Calculated properties

Within r2SCAN+SOC, Sr at the W position (SrW) in WAl12 (Im-3, No. 204) (1 in 4) is found to have a substitution energy of 4.80 eV.
TaMo2 (P4/mmm, No. 123) was studied in vdW-DF3-opt1, where its density of states within about 0.2 eV of the Fermi energy equals 0.481 states/eV per atom.